1. SiC (space group F-43m), S on C's site at the perfect screw dislocation, Burgers vector 1/2⟨110⟩, line along ⟨110⟩, core structure: glide set, reconstructed with a double period, one defect per 12.3 Å of line: HSE06 on r2SCAN geometries (remark: the same calculation in r2SCAN missed its lab check in Si) binding energy to the dislocation (positive if they attract, Fermi level 0.49 eV above the valence band) 0.86 eV, binding energy to the dislocation (positive if they attract, Fermi level 2.23 eV above the valence band) 1.92 eV